Calculated properties

transition-state theory on r2SCAN-D4//PBE0-D3(BJ) gives the gas-phase reaction Zn(NEt2)2 + H2S → Zn(NEt2)(SH) + HNEt2 (remark: not checked against measurements; the reactants first form a complex; the barrier from the reactants' complex may be much higher) a log10(k_obs/s⁻¹) under pseudo-first-order conditions, 100 Pa co-reactant, 200 °C of 3.7, a log10(k_obs/s⁻¹) under pseudo-first-order conditions, 100 Pa co-reactant, 300 °C of 3.5 and a log10(k_obs/s⁻¹) under pseudo-first-order conditions, 100 Pa co-reactant, 400 °C of 3.3. transition-state theory on PBE0-D3(BJ) gives the gas-phase reaction TiCl4 + HF → TiFCl3 + HCl (remark: not checked against measurements; the barrier from the reactants' complex may be much higher) a log10(k_obs/s⁻¹) under pseudo-first-order conditions, 100 Pa co-reactant, 200 °C of 0.0, a log10(k_obs/s⁻¹) under pseudo-first-order conditions, 100 Pa co-reactant, 300 °C of 0.6 and a log10(k_obs/s⁻¹) under pseudo-first-order conditions, 100 Pa co-reactant, 400 °C of 1.1. transition-state theory on r2SCAN-D4//PBE0-D3(BJ) predicts that the gas-phase reaction InEt2(hmds) + H2O → InEt(hmds)(OH) + C2H6 (hmds: bis(trimethylsilyl)amido) (remark: not checked against measurements; the barrier from the reactants' complex may be much higher) has a log10(k_obs/s⁻¹) under pseudo-first-order conditions, 100 Pa co-reactant, 200 °C of -2.3, a log10(k_obs/s⁻¹) under pseudo-first-order conditions, 100 Pa co-reactant, 300 °C of -1.6 and a log10(k_obs/s⁻¹) under pseudo-first-order conditions, 100 Pa co-reactant, 400 °C of -1.0. transition-state theory on ωB97M(2)//PBE0-D3(BJ) predicts that the gas-phase reaction Pt(MeCp)Me3 + HF → Pt(MeCp)Me2F + CH4 (remark: not checked against measurements; the barrier from the reactants' complex may be much higher) has a log10(k_obs/s⁻¹) under pseudo-first-order conditions, 100 Pa co-reactant, 200 °C of -15.0, a log10(k_obs/s⁻¹) under pseudo-first-order conditions, 100 Pa co-reactant, 300 °C of -11.9 and a log10(k_obs/s⁻¹) under pseudo-first-order conditions, 100 Pa co-reactant, 400 °C of -9.7. transition-state theory on ωB97M(2)//PBE0-D3(BJ) gives the gas-phase reaction ZrBr4 + HF → ZrFBr3 + HBr (remark: not checked against measurements; the barrier from the reactants' complex may be much higher) a log10(k_obs/s⁻¹) under pseudo-first-order conditions, 100 Pa co-reactant, 200 °C of 2.4, a log10(k_obs/s⁻¹) under pseudo-first-order conditions, 100 Pa co-reactant, 300 °C of 2.6 and a log10(k_obs/s⁻¹) under pseudo-first-order conditions, 100 Pa co-reactant, 400 °C of 2.8. transition-state theory on ωB97M-V//PBE0-D3(BJ) predicts that the gas-phase reaction HfCl4 + H2S → HfCl3(SH) + HCl (remark: not checked against measurements; the barrier from the reactants' complex may be much higher) has a log10(k_obs/s⁻¹) under pseudo-first-order conditions, 100 Pa co-reactant, 200 °C of -4.5, a log10(k_obs/s⁻¹) under pseudo-first-order conditions, 100 Pa co-reactant, 300 °C of -3.1 and a log10(k_obs/s⁻¹) under pseudo-first-order conditions, 100 Pa co-reactant, 400 °C of -2.2. transition-state theory on CCSD(T)//PBE0-D3(BJ) gives the gas-phase reaction Rh(iPr-amd)(chd) + H2 → RhH(chd) + HiPr-amd (chd: 1,3-cyclohexadiene, iPr-amd: N,N'-diisopropylacetamidinato) (remark: not checked against measurements; the saddle lies below the separated products; oxidative addition wasn't searched) a log10(k_obs/s⁻¹) under pseudo-first-order conditions, 100 Pa co-reactant, 200 °C of -7.4, a log10(k_obs/s⁻¹) under pseudo-first-order conditions, 100 Pa co-reactant, 300 °C of -4.1 and a log10(k_obs/s⁻¹) under pseudo-first-order conditions, 100 Pa co-reactant, 400 °C of -1.8. transition-state theory on CCSD(T)//PBE0-D3(BJ) gives the gas-phase reaction SiEt4 + H2O → SiEt3(OH) + C2H6 (remark: not checked against measurements; the barrier from the reactants' complex may be much higher) a log10(k_obs/s⁻¹) under pseudo-first-order conditions, 100 Pa co-reactant, 200 °C of -21.1, a log10(k_obs/s⁻¹) under pseudo-first-order conditions, 100 Pa co-reactant, 300 °C of -16.9 and a log10(k_obs/s⁻¹) under pseudo-first-order conditions, 100 Pa co-reactant, 400 °C of -13.9. transition-state theory on PBE0-D3(BJ) gives the gas-phase reaction SiH3(NEt2) + H2O → SiH2(NEt2)(OH) + H2 (remark: not checked against measurements; the barrier from the reactants' complex may be much higher) a log10(k_obs/s⁻¹) under pseudo-first-order conditions, 100 Pa co-reactant, 200 °C of -11.3, a log10(k_obs/s⁻¹) under pseudo-first-order conditions, 100 Pa co-reactant, 300 °C of -9.0 and a log10(k_obs/s⁻¹) under pseudo-first-order conditions, 100 Pa co-reactant, 400 °C of -7.4. transition-state theory on PBE0-D3(BJ) predicts that the gas-phase reaction Pt(MeCp)Me3 + H2 → Pt(MeCp)HMe2 + CH4 (remark: not checked against measurements; oxidative addition wasn't searched) has a log10(k_obs/s⁻¹) under pseudo-first-order conditions, 100 Pa co-reactant, 200 °C of -13.9, a log10(k_obs/s⁻¹) under pseudo-first-order conditions, 100 Pa co-reactant, 300 °C of -10.7 and a log10(k_obs/s⁻¹) under pseudo-first-order conditions, 100 Pa co-reactant, 400 °C of -8.6. transition-state theory on ωB97M(2)//PBE0-D3(BJ) predicts that the gas-phase reaction HfBr4 + H2O → HfBr3(OH) + HBr (remark: not checked against measurements; the barrier from the reactants' complex may be much higher) has a log10(k_obs/s⁻¹) under pseudo-first-order conditions, 100 Pa co-reactant, 200 °C of 0.6, a log10(k_obs/s⁻¹) under pseudo-first-order conditions, 100 Pa co-reactant, 300 °C of 1.2 and a log10(k_obs/s⁻¹) under pseudo-first-order conditions, 100 Pa co-reactant, 400 °C of 1.5. transition-state theory on CCSD(T)//PBE0-D3(BJ) predicts that the gas-phase reaction PH2(tBu) + NH3 → PH(tBu)(NH2) + H2 (remark: not checked against measurements; the barrier from the reactants' complex may be much higher) has a log10(k_obs/s⁻¹) under pseudo-first-order conditions, 100 Pa co-reactant, 200 °C of -26.5, a log10(k_obs/s⁻¹) under pseudo-first-order conditions, 100 Pa co-reactant, 300 °C of -21.5 and a log10(k_obs/s⁻¹) under pseudo-first-order conditions, 100 Pa co-reactant, 400 °C of -18.0.